DFT results

r²SCAN run on tetragonal Al4GaPd3Sr2 (space group P-4m2) finished: nearest neighbours (Pd–Al) = 2.55 Å, nearest neighbours (Ga–Al) = 2.59 Å, nearest neighbours (Sr–Al) = 3.33 Å
r²SCAN run on monoclinic NiZn13 (space group C2/m) finished: nearest neighbours (Zn–Zn) = 2.50 Å, nearest neighbours (Ni–Zn) = 2.54 Å